Computed values

## Al(CH3CH(CH2)CH3)(CH2CHCH2)* → Al(CH2CHCH2)* + CH3CH(CH2)CH3* on NiAl(110) (mixed Al/Ni termination)
rev-vdW-DF2 results
r(Al···C) of the scissile bond in the transition structure: 3.07 Å
abs(ν_imag) at the TS, rigid slab: 27 1/cm
net Bader charge of the adsorbate at the transition state: 0.16 e
ΔZPE‡ (forward): -0.04 eV

## reaction Al(Cp)* → Al* + (Cp)* on Al-terminated RuAl(100)
rev-vdW-DF2 results
remark: DFT didn't follow the whole path
r(Al···C) of the scissile bond in the transition structure: 2.40 Å
abs(ν_imag) at the TS, rigid slab: 52 1/cm
net Bader charge of the adsorbate at the transition state: -0.72 e
ΔZPE‡ (forward): -0.06 eV

## surface reaction AlH(CH3)2F(a) → AlH(CH3)F(a) + CH3(a) over Al-terminated TiAl(110) (γ phase)
rev-vdW-DF2 results
remark: further bonds break past the saddle
r(Al···C) of the scissile bond in the transition structure: 2.50 Å
abs(ν_imag) at the TS, rigid slab: 103 1/cm
net Bader charge of the adsorbate at the transition state: -1.73 e
ΔZPE‡ (forward): 0.02 eV

## the reaction Al(C2H5)* → Al* + C2H5* on Al/Sc-terminated Al3Sc(111) precovered with 13.8 Al per nm², 1.16 nm² cell
rev-vdW-DF2 results
remark: the saddle has no imaginary mode on a rigid slab
r(Al···C) of the scissile bond in the transition structure: 2.25 Å
net Bader charge of the adsorbate at the transition state: -0.39 e
ΔZPE‡ (forward): -0.05 eV

## reaction Al(C2H5)(acac)* → Al(acac)* + C2H5* on Al-terminated θ-CuAl2(001), acac: acetylacetonate
rev-vdW-DF2 results
r(Al···C) of the scissile bond in the transition structure: 2.95 Å
abs(ν_imag) at the TS, rigid slab: 24 1/cm
net Bader charge of the adsorbate at the transition state: -2.01 e
ΔZPE‡ (forward): -0.05 eV

## reaction Al(C2H5)(acac)* → Al(acac)* + C2H5* on Al/Co-terminated CoAl(110), acac: acetylacetonate
rev-vdW-DF2 results
r(Al···C) of the scissile bond in the transition structure: 3.24 Å
abs(ν_imag) at the TS, rigid slab: 105 1/cm
net Bader charge of the adsorbate at the transition state: 0.47 e
ΔZPE‡ (forward): -0.02 eV

## reaction Al(CH3)(Cp)* → Al(Cp)* + CH3* on Al/Ir-terminated IrAl(110)
rev-vdW-DF2 results
r(Al···C) of the scissile bond in the transition structure: 3.39 Å
abs(ν_imag) at the TS, rigid slab: 84 1/cm
net Bader charge of the adsorbate at the transition state: 0.06 e
ΔZPE‡ (forward): -0.04 eV